DFT results

Compound & Symmetry & System & Theory & Theoretical VBM–CBM gap [eV] & expt. \\
\hline
Nb3B4 & Immm, no. 71 & (001) plane strained biaxially by -3%, remaining dimensions unchanged & GGA-PBE & 0.0 & unstrained Nb3B4 (Immm): band gap = 0 eV (metallic, no gap) \\
4H-ZnS & P63mc & started as P63mc (form 1) & GW (G₀W₀@PBE) & 3.1 & band gap = 3.85 eV (4H) \\
MgCdZn2O4 & Pm, no. 6 & +3% shear, axes [100] and [010] & GGA-PBEsol & 0.7 & - \\
cubic BTO & Pm-3m, no. 221 & - & GW (G₀W₀@LDA) & 3.1 & band gap = 3.41 eV (thermal gap from high-temperature equilibrium conductivity (above 600 C), conductivity minimum vs PO2) \\